When gallium-site aluminum in gallium arsenide (GaAs) (charge-neutral) is calculated with GGA-PBEsol, the distance from Al to As (the 4 nearest As) is 2.46 Å and the stretching force constant between Al and As (the 4 nearest As) is 6.0 eV/Å².